DFT results

Ni1 Pd1(10-10) surface (space group R-3m), slab thickness = 4.6 Å by LDA -> surface energy γ 2.2 J m-2
Al1 Ga1 N3 Sc1(010) surface (space group Imm2), slab thickness = 4.3 Å by MACE-MPA-0 (machine-learned potential) -> surface energy γ 0.9 J m-2
N3 Ti2 V1(001) surface (space group I4/mmm), slab thickness = 18.8 Å by r²SCAN -> surface energy γ 1.2 J m-2
Al3 Ru2(001) surface (space group I4/mmm), slab thickness = 7.2 Å by GGA-PBEsol (remark: doubtful: it includes the strain energy of another functional's geometry) -> surface energy γ 1.5 J m-2
Ag2 Ba1 Ga1(11-20) surface (space group R-3m), slab thickness = 9.1 Å by GGA-PBEsol -> surface energy γ 0.8 J m-2
Li1 Pd2 Sb1(110) surface (space group Fm-3m), slab thickness = 9.0 Å by MACE-MPA-0 (machine-learned potential) -> surface energy γ 0.7 J m-2
Al2 Ni1 Pt1(100) surface (space group Pmn2_1), slab thickness = 6.2 Å by PET-OMat-S (machine-learned potential) -> surface energy γ 1.6 J m-2
chalcopyrite LiInTe2(110) surface (space group I-42d), slab thickness = 9.2 Å by PET-OMat-S (machine-learned potential) -> surface energy γ 0.3 J m-2
rock salt YS(001) surface, slab thickness = 10.9 Å by PET-OMat-S (machine-learned potential) -> surface energy γ 0.5 J m-2
rock-salt HfN (space group Fm-3m), (001) surface, 11.4 Å film by GGA-PBE -> surface energy γ 1.4 J m-2
Ir1 Li2 O6 Re1(11-20) surface (space group R-3), slab thickness = 10.3 Å by MACE-MPA-0 (machine-learned potential) -> surface energy γ 0.9 J m-2
Hg2ZnSSe2 (space group Cm), (010) surface, 8.5 Å film by GGA-PBE -> surface energy γ 0.2 J m-2
Al2 As1 Sb1(11-20) surface (space group R3m), slab thickness = 6.3 Å by PET-OMat-S+D3(BJ) (machine-learned potential) -> surface energy γ 0.8 J m-2
As2 Ga3 Sb1(11-20) surface (space group P3m1), slab thickness = 8.2 Å by GGA-PBEsol -> surface energy γ 0.6 J m-2
lautite (CuAsS) (space group Pnma), (100) surface, 11.3 Å film by PET-OMAD-S (machine-learned potential) -> surface energy γ 0.4 J m-2
Co1 Pd1(10-10) surface (space group R-3m), slab thickness = 5.3 Å by MEAM (force field) -> surface energy γ 2.0 J m-2
CdO (space group Fm-3m), (001) surface, 11.9 Å film by MACE-MPA-0 (machine-learned potential) -> surface energy γ 0.5 J m-2 [expt.: CdO (Fm-3m): mean surface energy 0.5 J/m² (rough surface enthalpy from heat of dissolution of powder, heat of solution calorimetry)]
rutile SnO2(100) surface, slab thickness = 9.6 Å by PET-OMat-S+D3(BJ) (machine-learned potential) -> surface energy γ 1.4 J m-2
As1 Ga4 P2 Sb1(010) surface (space group Cm), slab thickness = 8.0 Å by PET-OMat-S (machine-learned potential) -> surface energy γ 0.5 J m-2
Heusler MnCo2Ge(110) surface, slab thickness = 8.0 Å by GGA-PBEsol -> surface energy γ 2.2 J m-2
PtSb2 (space group P-3m1), (10-10) surface, 6.9 Å film by GGA-PBE -> surface energy γ 0.6 J m-2
Cd2 Mg1 Se1 Te2(010) surface (space group Cm), slab thickness = 4.5 Å by GGA-PBE (remark: doubtful: it includes the strain energy of another functional's geometry) -> surface energy γ 0.2 J m-2
wurtzite AlN(10-10) surface (space group P6_3mc), slab thickness = 10.8 Å by GGA-PBE -> surface energy γ 2.1 J m-2
scheelite-type KO4I(001) surface, slab thickness = 9.7 Å by GGA-PBE -> surface energy γ 0.1 J m-2